First-principles data

HSE06 hybrid DFT run on N vacancy with added O near the interface of pseudomorphic Al0.25Ga0.75N on GaN(0001), 1.6 Å into the GaN from interface 1, the Ga face, (0001), of GaN against Al0.25Ga0.75N (remark: one site in one model; shallow levels aren't counted) finished: charge state with the lowest formation energy at every Fermi level in the GaN gap = 1 e